DFT results

CdZn2S3 (R3m), (11-20) facet, thickness t = 7.8 Å | HSE06 | computed minimum direct band gap: 3.282 eV
TiMnTe4 (P-3m1) | PBEsol+SOC | electronic DOS in a window of about ±0.4 eV centered on the Fermi energy: 0.665 states/eV per atom | largest local magnetic moment (spin contribution): 3.018 Bohr magnetons | magnitude of the largest atomic orbital magnetic moment: 0.075 Bohr magnetons
Au4Hf2ZrSn4 (Fmm2), Zn-on-Sn substitution (site 1 of 2), sublattice concentration 1/12 | r2SCAN | substitution energy: 1.57 eV
YbPdIr (Imma) | r2SCAN (remark: doubtful: two programs disagree under PBEsol) | average distance from each atom to its closest neighbor: 2.755 Å | lattice parameter a: 5.119 Å | average bond length from Ir to its 6 closest atoms: 2.638 Å
K2NaCdF6 (I4/m), neutral F vacancy (4-fold site), 30 atoms per supercell | r2SCAN | maximum displacement of a host atom from its unrelaxed position: 0.457 Å
Zr2PtNi2 (P4/mbm), Au-on-Pt substitution, sublattice concentration 1/6 | r2SCAN | substitution energy: 0.75 eV
PtSi, (101)-oriented slab, ~8 Å thick, outermost Pt replaced by Ni | r2SCAN | electronic DOS in a window of about ±0.2 eV centered on the Fermi energy: 0.273 states/eV per atom
ordered Mg0.5Cd0.5Te (C2/m), neutral Cd on the Te site (next to 2 Cd and 4 Mg), 48 atoms per supercell | r2SCAN | avg. 1NN radial relaxation around the defect (+ outward, − inward): 0.262 Å | maximum displacement of a host atom from its unrelaxed position: 0.307 Å
BiTeS (C2/m), (110) facet, thickness t = 12.3 Å | PBEsol | average distance from each atom to its closest neighbor: 2.715 Å | vertical distance between the film's topmost and bottommost nuclei: 10.73 Å | shortest interatomic contact: 2.549 Å
HfZrNbVN4 (P1) | r2SCAN+rVV10 | computed band gap: 0.00 eV
Ti3MoC3N (R3m), (11-20) facet, thickness t = 6.0 Å | PBEsol | workfunction: 3.92 eV
ordered MoSe0.5Te1.5 (C2/m) | r2SCAN+rVV10 | lattice parameter a: 28.55 Å | b lattice parameter: 3.485 Å | unit cell dimension c: 6.030 Å | ρ_calc: 7.374 g/cm^3 | average distance from each atom to its closest neighbor: 2.629 Å | interaxial angle β in the conventional cell: 101.2 °